DFT results

Q: What does PET-OMat-S (machine-learned potential) give for Hg$_2$CdC$_3$N$_6$ [No. 12] (remark: doubtful: the cell and its end members may not have kept one structure)?
A: The excess enthalpy over a mechanical mixture of R$\bar{3}$m CdCN$_2$ and R$\bar{3}$m HgCN$_2$ is -1.315 meV atom⁻¹.